Computed values

Calculations on an unsupported 6-cation-layer (010) slab cleaved from ferroelectric o-Hf$_{0.5}$Zr$_{0.5}$O$_2$ (Pca21) (polar axis c, Hf and Zr in alternate planes, 2×1 cell, bare, doped with 2 Gd for Hf and 1 O vacancy per 53 Å² cell, dopants in the second cation layer) with r²SCAN on r²SCAN+rVV10 geometries (remark: the same calculation in r2SCAN+rVV10 missed its lab check; includes a move of the O vacancy to the surface; the doped film is only metastable with the dopants in the middle; includes a rearrangement of a face with the dopants in the middle) yield an E$_{seg}$ vs. mid-film position (negative = favourable) of 0.083 eV per Gd. With LDA on r²SCAN+rVV10 geometries, we obtain for an unsupported 6-cation-layer (111) slab cleaved from ferroelectric o-HfO$_2$ (Pca21) (polar axis c, 1 OH⁻ on the positive face and 1 H⁺ on the negative face, with 2 Gd for Hf and 1 O vacancy per 45 Å² cell, dopants in the outermost cation layer at the positive face) (remark: the same calculation in r2SCAN+rVV10 missed its lab check; includes a lasting rearrangement of the host; the doped film is only metastable with the dopants in the middle) an E$_{seg}$ vs. mid-film position (negative = favourable) of -1.193 eV per Gd.